First-principles data

r2SCAN predicts that a Zn atom (bonded to 4 O; 3.06 Å from the defect) at an O vacancy (charge +2; the missing O was bonded to 3 In and 1 Ga; nearest metals Ga at 2.1 Å, In at 2.3 Å, In at 2.4 Å, In at 2.5 Å and Zn at 3.1 Å) in amorphous InGaZnO4 (remark: not checked against measurements; a learned potential made the glass; includes a lasting rearrangement of the glass; without the cell's charged background, about 0.2 eV higher per unit of positive charge; with the core hole its sign may differ) has an initial-state Zn 1s binding energy relative to the average for zinc in the defect-free film of -0.12 eV and a ΔE_B(Zn 1s, initial state) with respect to the same site in the defect-free cell of -0.17 eV.

r2SCAN predicts that a Zn atom (bonded to 4 O; 3.96 Å from the defect) at interstitial H (charge -1; as H on metal; nearest metals Zn at 1.7 Å, Zn at 1.8 Å, Zn at 2.5 Å, Zn at 2.6 Å and Zn at 3.0 Å) in a-InZnO (In:Zn = 1:3) (remark: not checked against measurements; a learned potential made the glass; usually not the lowest form at this charge; includes a lasting rearrangement of the glass; without the cell's charged background, about 0.2 eV higher per unit of positive charge; with the core hole its sign may differ) has an initial-state Zn 1s binding energy relative to the average for zinc in the defect-free film of -0.01 eV and a ΔE_B(Zn 1s, initial state) with respect to the same site in the defect-free cell of 0.07 eV.

r2SCAN predicts that a Zn atom (bonded to 4 O; 3.88 Å from the defect) at interstitial H (charge -1; as a hydroxyl; nearest metals Zn at 2.4 Å, Zn at 2.5 Å, Zn at 2.5 Å, Ga at 2.7 Å and In at 2.8 Å) in amorphous InGaZnO_x (In/Ga/Zn molar ratio 5/1/6) (remark: not checked against measurements; a learned potential made the glass; it may ionize in a larger cell; metals trap two of the electrons, and in HSE06 such forms are almost never as stable as charge +1; includes a lasting rearrangement of the glass; without the cell's charged background, about 0.2 eV higher per unit of positive charge; with the core hole its sign may differ) has an initial-state Zn 1s binding energy relative to the average for zinc in the defect-free film of 0.16 eV and a ΔE_B(Zn 1s, initial state) with respect to the same site in the defect-free cell of -0.08 eV.

r2SCAN gives a Zn atom (bonded to 3 O and 1 H; to 4 O without the defect; 1.74 Å from the defect) at an O vacancy holding one H (charge -1; as H on metal; the missing O was bonded to 1 Ga and 2 Zn; nearest metals Zn at 1.8 Å, Zn at 2.1 Å, Zn at 2.7 Å, Zn at 2.7 Å and Ga at 2.9 Å) in a-GaZnO (Ga:Zn = 1:5) (remark: not checked against measurements; a learned potential made the glass; metals trap two of the electrons, and in HSE06 such forms are almost never as stable as charge +1; without the cell's charged background, about 0.2 eV higher per unit of positive charge; with the core hole its sign may differ) an initial-state Zn 1s binding energy relative to the average for zinc in the defect-free film of 0.06 eV and a ΔE_B(Zn 1s, initial state) with respect to the same site in the defect-free cell of 0.45 eV.

r2SCAN gives a Zn atom (bonded to 4 O and 1 H; to 4 O without the defect; 2.20 Å from the defect) at interstitial H (charge -1; as H on metal; nearest metals In at 1.8 Å, In at 1.9 Å, Zn at 2.2 Å, Zn at 2.9 Å and Zn at 3.2 Å) in amorphous InGaZnO_x (In/Ga/Zn molar ratio 1/1/2) (remark: not checked against measurements; a learned potential made the glass; usually not the lowest form at this charge; includes a lasting rearrangement of the glass; without the cell's charged background, about 0.2 eV higher per unit of positive charge; with the core hole its sign may differ) an initial-state Zn 1s binding energy relative to the average for zinc in the defect-free film of 0.30 eV and a ΔE_B(Zn 1s, initial state) with respect to the same site in the defect-free cell of 0.18 eV.

r2SCAN predicts that a Zn atom (bonded to 4 O and 1 H; to 4 O without the defect; 1.80 Å from the defect) at interstitial H (charge -1; as H on metal; nearest metals In at 1.8 Å, Zn at 1.8 Å, In at 3.0 Å, Zn at 3.1 Å and Zn at 3.2 Å) in amorphous InGaZnO_x (In/Ga/Zn molar ratio 2/1/2) (remark: not checked against measurements; a learned potential made the glass; usually not the lowest form at this charge; without the cell's charged background, about 0.2 eV higher per unit of positive charge; with the core hole its sign may differ) has an initial-state Zn 1s binding energy relative to the average for zinc in the defect-free film of -0.07 eV and a ΔE_B(Zn 1s, initial state) with respect to the same site in the defect-free cell of 0.48 eV.

r2SCAN gives a Zn atom (bonded to 4 O; 2.49 Å from the defect) at interstitial H (charge -1; as a hydroxyl; nearest metals Zn at 2.4 Å, Zn at 2.5 Å, In at 2.5 Å, In at 2.6 Å and In at 2.7 Å) in a-InZnO (In:Zn = 1:1) (remark: not checked against measurements; a learned potential made the glass; it may ionize in a larger cell; metals trap two of the electrons, and in HSE06 such forms are almost never as stable as charge +1; includes a lasting rearrangement of the glass; without the cell's charged background, about 0.2 eV higher per unit of positive charge; with the core hole its sign may differ) an initial-state Zn 1s binding energy relative to the average for zinc in the defect-free film of 0.41 eV and a ΔE_B(Zn 1s, initial state) with respect to the same site in the defect-free cell of 0.66 eV.

r2SCAN predicts that a Zn atom (bonded to 4 O and 1 H; to 4 O without the defect; 2.08 Å from the defect) at interstitial H (charge -1; as H on metal; nearest metals Ga at 1.6 Å, Zn at 2.1 Å, In at 2.7 Å, Zn at 3.2 Å and Ga at 3.3 Å) in amorphous InGaZnO_x (In/Ga/Zn molar ratio 1/3/6) (remark: not checked against measurements; a learned potential made the glass; usually not the lowest form at this charge; includes a lasting rearrangement of the glass; without the cell's charged background, about 0.2 eV higher per unit of positive charge; with the core hole its sign may differ) has an initial-state Zn 1s binding energy relative to the average for zinc in the defect-free film of -0.28 eV and a ΔE_B(Zn 1s, initial state) with respect to the same site in the defect-free cell of -0.41 eV.

r2SCAN predicts that a Zn atom (bonded to 4 O; 3.01 Å from the defect) at an O vacancy holding one H (charge +1; as H on metal; the missing O was bonded to 1 In and 2 Zn; nearest metals Zn at 1.8 Å, In at 2.0 Å, Zn at 3.0 Å, Zn at 3.1 Å and Ga at 3.1 Å) in amorphous InGaZnO_x (In/Ga/Zn molar ratio 1/1/4) (remark: not checked against measurements; a learned potential made the glass; without the cell's charged background, about 0.2 eV higher per unit of positive charge; with the core hole its sign may differ) has an initial-state Zn 1s binding energy relative to the average for zinc in the defect-free film of 0.08 eV and a ΔE_B(Zn 1s, initial state) with respect to the same site in the defect-free cell of 0.12 eV.

r2SCAN predicts that a Zn atom (bonded to 5 O; 3.61 Å from the defect) at an O vacancy holding two H (charge 0; as two H on metals; the missing O was bonded to 2 In, 1 Ga and 1 Zn; nearest metals In at 1.6 Å, Ga at 1.8 Å, Zn at 2.7 Å, In at 3.3 Å and Ga at 3.8 Å) in amorphous InGaZnO_x (In/Ga/Zn molar ratio 1/3/2) (remark: not checked against measurements; a learned potential made the glass; the structure isn't a minimum in HSE06; includes a lasting rearrangement of the glass; with the core hole its sign may differ) has an initial-state Zn 1s binding energy relative to the average for zinc in the defect-free film of -0.61 eV and a ΔE_B(Zn 1s, initial state) with respect to the same site in the defect-free cell of 0.07 eV.